First-principles data

We ran transition-state theory on HSE06-D3(BJ)//r²SCAN+rVV10 on the reaction Ru(chd)(CO)3 → Ru(chd)(CO)2* + CO (Ru(chd)(CO)3 = tricarbonyl(1,3-cyclohexadiene)ruthenium) at a full inhibitor layer of bis(dimethylamino)dimethylsilane (bound by SiMe2(NMe2)2 + H* → SiC4H12N* + C2H7N; 0.7 per nm²) on methylated amorphous SiO2 (a model of SiOCH), with 2.8 Si-CH3 and 1.4 OH per nm² (1.45 nm² cell, gas at 10 Pa) (remark: not checked against measurements; a spectator ligand has slipped on or left its metal; from a constrained structure, not a true saddle; one patch of a glass that a learned potential made; the constraint may raise the top; the slab may have a lower form; the true top may be higher; with estimated vibrations) and found that its log10 of the rate constant from the adsorbed state in s⁻¹ at 250 °C is -9.1.